one W atom on free-standing monolayer 1H-MoS2 with a 21.8° tilt boundary of pentagons and heptagons, with S-S bonds; RPBE on r2SCAN+rVV10 geometries (remark: the same calculation in r2SCAN+rVV10 missed its lab check); adsorption energy at the most stable site, relative to the isolated atom (positive = bound): 8.04 eV; energy relative to an adatom on the pristine sheet at its deepest site: -6.74 eV
aluminium (Fm-3m), Mn_Al + H_i defect complex, cell with 108 lattice sites, defect–defect distance 1.73 Å, 3 bridging host atoms, H 3-fold coordinated to Al; RPBE on rescaled r2SCAN geometries (remark: not checked against measurements; takes r2SCAN's k-mesh correction, which is too large for this functional; the functionals find different magnetic states); E_bind (> 0 attractive, < 0 repulsive): 0.088 eV
copper (Fm-3m), Zr_Cu + N_i defect complex, cell with 108 lattice sites, defect–defect distance 1.99 Å, 4 bridging host atoms, N 5-fold coordinated to Cu; r²SCAN (remark: not checked against measurements); E_bind (> 0 attractive, < 0 repulsive): 1.145 eV